First-principles data

With r2SCAN-D4/SMD//B3LYP-D4, we obtain for Si–N bond cleavage in Si(NH2)3-NHCH3 (a cluster model of SiCN) by H3PO4 in aqueous solution (3 extra explicit H2O, [etchant] = 1 M, associative alternative to the lowest pathway found) (remark: this method missed its lab check; ωB97M-V's Si-N barriers are far below those from measured etch rates) a Gibbs energy barrier at 25 °C (largest rise from the reactants or any minimum reached first) of 49.7 kJ/mol.